{"formula": "indium nitride", "case": "F interstitial", "xc": "DD-RSH-CAM", "distance from the F atom to its nearest neighbour, N (charge +1) [Å]": 1.53, "distance from the F atom to its nearest neighbour, In (charge -1) [Å]": 2.20}
{"formula": "gallium nitride", "case": "F interstitial", "xc": "r2SCAN meta-GGA", "distance from the F atom to its nearest neighbour, N (charge +1) [Å]": 1.51, "distance from the F atom to its nearest neighbour, Ga (charge 0) [Å]": 1.89, "distance from the F atom to its nearest neighbour, Ga (charge -1) [Å]": 1.99}